PBE0-D3(BJ)//ωB97X-D3(BJ) gives the gas-phase ion-pair formation e⁻ + Pd(allyl)H → Pd(allyl)⁺ + H⁻ + e⁻ (remark: not checked against measurements) a thermochemical threshold at 0 K of 8.43 eV.

ωB97M-V//ωB97X-D3(BJ) predicts that the gas-phase dissociative electron attachment e⁻ + SiEt(NMe2)3 → SiEt(NMe2)2 + NMe2⁻ (remark: not checked against measurements) has a thermochemical threshold at 0 K of 3.78 eV.

B2GP-PLYP-D3(BJ)//ωB97X-D3(BJ) gives the gas-phase ion-pair formation e⁻ + SiCl4(PMe3) → SiCl4⁻ + PMe3⁺ + e⁻ (remark: not checked against measurements) a thermochemical threshold at 0 K of 7.27 eV.

PBE0-D3(BJ)//ωB97X-D3(BJ) gives the gas-phase dissociative electron attachment e⁻ + Pd(O2CH) → Pd + O2CH⁻ (remark: not checked against measurements) a thermochemical threshold at 0 K of -0.43 eV.

r²SCAN-D4//ωB97X-D3(BJ) predicts that the gas-phase dissociative ionization e⁻ + SiMe2(OMe)2 → SiMe2(OMe) + OCH3⁺ (rearranged) + 2 e⁻ (remark: not checked against measurements) has a thermochemical threshold at 0 K of 12.29 eV.

CCSD(T)//ωB97X-D3(BJ) predicts that H⁺ fragment ion production via e⁻ + BH₃(CO) → BH₂(CO) + H⁺ + 2e⁻ in the gas phase (remark: not checked against measurements) has a thermochemical threshold at 0 K of 16.94 eV.

PBE0-D3(BJ)//ωB97X-D3(BJ) predicts that e + ReF₃ → F + ReF₂+ + 2e (dissociative ionization, gas phase) (remark: not checked against measurements) has a thermochemical threshold at 0 K of 13.64 eV.

PBE0-D3(BJ)//ωB97X-D3(BJ) gives the gas-phase dissociative electron attachment e⁻ + V(OiPr) → V⁻ + OiPr (remark: not checked against measurements) a thermochemical threshold at 0 K of 3.41 eV.

B2GP-PLYP-D3(BJ)//ωB97X-D3(BJ) gives the gas-phase dissociative electron attachment e⁻ + TaCl4(dmp) → TaCl3(dmp)⁻ + Cl (dmp: 3-dimethylaminopropyl) (remark: not checked against measurements) a thermochemical threshold at 0 K of 2.92 eV.

PBE0-D3(BJ)//ωB97X-D3(BJ) gives the gas-phase dissociative ionization e⁻ + nPrCHO → CH3CH2CHCHO⁺ (rearranged) + H + 2 e⁻ (parent molecule: butanal) a thermochemical threshold at 0 K of 10.47 eV.

B2GP-PLYP-D3(BJ)//ωB97X-D3(BJ) gives the gas-phase dissociative ionization e⁻ + Cu(NMe2)2 → Cu(NMe2) + NMe2⁺ + 2 e⁻ (remark: not checked against measurements; a ground state's spin is unsure; the ion is taken intact, though it has a lower isomer) a thermochemical threshold at 0 K of 10.68 eV.

B2GP-PLYP-D3(BJ)//ωB97X-D3(BJ) predicts that the gas-phase electron-impact dissociative ionization e + SiCl(OSiH₃) → SiCl⁺ + SiH₃O + 2e (remark: not checked against measurements) has a thermochemical threshold at 0 K of 12.80 eV.

B2GP-PLYP-D3(BJ)//ωB97X-D3(BJ) gives O⁺ fragment ion production via e⁻ + ClCO → CCl + O⁺ + 2e⁻ in the gas phase (remark: not checked against measurements) a thermochemical threshold at 0 K of 20.87 eV.

B2GP-PLYP-D3(BJ)//ωB97X-D3(BJ) predicts that H⁺ fragment ion production via e⁻ + GeH₃(SiH₃) → GeH₂(SiH₃) + H⁺ + 2e⁻ in the gas phase (remark: not checked against measurements) has a thermochemical threshold at 0 K of 16.98 eV.

CCSD(T)//ωB97X-D3(BJ) gives the GaH₃⁻/GaH₃(thf) DEA channel (gas phase, intact THF as the neutral fragment) (thf: tetrahydrofuran) (remark: not checked against measurements) a thermochemical threshold at 0 K of 0.47 eV.

B2GP-PLYP-D3(BJ)//ωB97X-D3(BJ) predicts that the gas-phase dissociative ionization e⁻ + Mo(O)Me → MoO + CH3⁺ + 2 e⁻ (remark: not checked against measurements) has a thermochemical threshold at 0 K of 12.66 eV.

B2GP-PLYP-D3(BJ)//ωB97X-D3(BJ) gives e + PHCl → H + PCl+ + 2e (dissociative ionization, gas phase) (remark: not checked against measurements) a thermochemical threshold at 0 K of 12.11 eV.

PBE0-D3(BJ)//ωB97X-D3(BJ) gives the gas-phase dissociative electron attachment e⁻ + MoCpF2 → MoF2⁻ + Cp (remark: not checked against measurements; a ground state's spin is unsure) a thermochemical threshold at 0 K of 2.15 eV.

PBE0-D3(BJ)//ωB97X-D3(BJ) gives the gas-phase dissociative ionization e⁻ + TaCl3(OiPr) → TaCl2(OiPr) + Cl⁺ + 2 e⁻ (remark: not checked against measurements) a thermochemical threshold at 0 K of 17.34 eV.

PBE0-D3(BJ)//ωB97X-D3(BJ) predicts that the gas-phase DEA reaction ScFCl₂ + e⁻ → ScCl₂⁻ + F (remark: not checked against measurements) has a thermochemical threshold at 0 K of 5.19 eV.

B2GP-PLYP-D3(BJ)//ωB97X-D3(BJ) predicts that the gas-phase dissociative electron attachment e⁻ + GaCl2(OiPr) → GaCl2 + OiPr⁻ (remark: not checked against measurements) has a thermochemical threshold at 0 K of 2.06 eV.

ωB97M-V//ωB97X-D3(BJ) gives the gas-phase dissociative ionization e⁻ + InMe(NCO) → In(NCO) + CH3⁺ + 2 e⁻ (remark: not checked against measurements) a thermochemical threshold at 0 K of 10.39 eV.

ωB97M-V//ωB97X-D3(BJ) predicts that gas-phase dissociative attachment (e + Ru(O₂CH)₃ → O₂CH⁻ + Ru(O₂CH)₂) (remark: not checked against measurements) has a thermochemical threshold at 0 K of -0.18 eV.

ωB97M-V//ωB97X-D3(BJ) predicts that the gas-phase ion-pair formation e⁻ + MgI(NH2) → Mg(NH2)⁺ + I⁻ + e⁻ (remark: not checked against measurements) has a thermochemical threshold at 0 K of 7.59 eV.